Simulation summary

SnNi2SeS2 (space group C2/m) by GGA-PBEsol -> mean distance from Se to its 3 nearest neighbours 2.383 Å, mean distance from S to its 3 nearest neighbours 2.237 Å
ordered GaSe$_{0.75}$S$_{0.25}$ (space group Cm, No. 8) by rev-vdW-DF2 -> mean distance from Se to its 3 nearest neighbours 2.476 Å, mean distance from S to its 3 nearest neighbours 2.380 Å